According to r²SCAN+rVV10, YbO<sub>2</sub>F<sub>2</sub> in C2/m has a net spin moment of 0.00 μB/atom. According to r²SCAN+rVV10, C<sub>12</sub>H<sub>12</sub>ClNO<sub>3</sub> in P-1 has a mean Bader charge on carbon atoms of 0.33 e, a mean Bader charge on hydrogen atoms of 0.10 e, a mean Bader charge on oxygen atoms of -1.20 e, a mean Bader charge on nitrogen atoms of -1.32 e and a mean Bader charge on chlorine atoms of -0.24 e. At the r2SCAN level, OsReTi<sub>2</sub> in Fm-3m shows an absorption cross section per unit volume of a small sphere in water from 400 to 700 nm of 8.0 μm²/μm³ and an absorption cross section per unit volume of a small sphere in water from 700 to 1350 nm of 6.1 μm²/μm³. At the r²SCAN+U level, RbUB<sub>2</sub>O<sub>6</sub> in R-3 shows an energy above the convex hull of 12 meV/atom and a crystal density of 4.93 g/cc. At the r2SCAN level, Zn<sub>2</sub>K<sub>3</sub>CsH<sub>8</sub> in P-3m1 shows a density of states effective mass for electrons of 0.85 mₑ, an electron effective density of states (Nc) at 300 K of 2e+19 cm^-3, an energy of the next conduction band above the lowest one of 1.63 eV, a hole effective mass m<sub>h</sub>* of 3.7 mₑ, a valence band DOS mass of 6.1 mₑ and an effective density of states in the valence band at 300 K of 3.8e+20 cm^-3. At the r²SCAN+rVV10 shifted to the HSE06 gap level, C<sub>14</sub>H<sub>14</sub>O<sub>2</sub>Se<sub>2</sub> in P-1 shows a refractive index extrapolated to infinite wavelength of 1.89, an ε<sub>∞</sub> of 3.58, an index of refraction n for 589 nm light of 1.96, a long-wavelength birefringence of 0.161, a birefringence Δn at 589 nm of 0.172 and an Abbe's number of 18. At the r2SCAN level, CrHgSeO<sub>6</sub> in C2 shows a calculated minimum direct band gap of 0.84 eV and a calculated fundamental gap including spin–orbit effects of 0.69 eV. According to r2SCAN, Cu<sub>3</sub>Ca<sub>4</sub>Si in Pmm2 has a formation energy from the elements of -0.23 eV per atom.